DFT results

La4Bi2O in I4/mmm; r2SCAN+rVV10; shear modulus: 30 GPa; elastic modulus (E): 78 GPa
NbMoSe4 in P-6m2; r2SCAN, with independent particles; film k at 365 nm: 1.53; refractive index n of the film at 365 nm: 3.15
Ca2Ge in Pnma, (210) surface; r2SCAN meta-GGA; surface energy γ: 0.8 J m⁻²
Nb7Ba8O24 in P-3m1, trigonal, start: r²SCAN; G0W0@r2SCAN; G0W0 quasiparticle weight at the Fermi level (r2SCAN starting point): 0.624; G0W0 band narrowing at the Fermi level (r2SCAN starting point): -7 %; width of the occupied bands in r²SCAN-based single-shot GW: 0.77 eV
ordered Cd0.5Zn0.5S in P-4m2, tetragonal; a fit to the RPA's screening (on r2SCAN's bands); inverse screening length μ: 1.25 Å⁻¹
Ge2Te3 in P-31m, trigonal, temperature: 300; Boltzmann equation in the hybrid HSE06+D3 (remark: without scattering by electrons); mean phonon thermal conductivity at room temperature from Boltzmann transport with the HSE06 hybrid functional: 1.94 W/(m K); smallest eigenvalue of κ_lat (HSE06, phonon BTE, T = 300 K): 1.55 W/(m K); κL anisotropy (max/min) at room temperature from the HSE06 phonon BTE: 1.38
In7GaP8 in F-43m; r2SCAN+rVV10; r2SCAN-BTE phonon thermal conductivity at room temperature, maximised over all directions: 42.55 W/(m K)
Te2SeO7 in Pmn21, orthorhombic; r2SCAN meta-GGA; calculated density: 4.73 g cm⁻³; signed distance to the hull of all other phases (positive above): 23 meV/atom; E_coh: 3.58 eV/atom [observed: density 4.85 g/cm³ (X-ray diffraction)]